Simulation summary

Compound; System; Method; Remark; Vertical charge transition level above the GaAs VBM (charge +1 → 0) [eV]; E(q = 0, geometry of q = +1) − E(q = 0, relaxed geometry) [eV]; Vertical charge transition level above the GaAs VBM (charge 0 → +1) [eV]; E(q = +1, geometry of q = 0) − E(q = +1, relaxed geometry) [eV]; Offset ΔQ of the potential energy minima in the configuration coordinate diagram, +1/0 [amu^½ Å]
Ga-site vacancy close to the HfO2/GaAs(110) interface; interface 2 (lower GaAs (110) vs HfO2), 5.0 Å into GaAs, site with 4 As bonds; HSE06; "one site in one model; a metastable level; the defect moves or rebonds away from this site; this method missed its lab check"; 1.37; 0.55; 0.36; 0.46; 8.1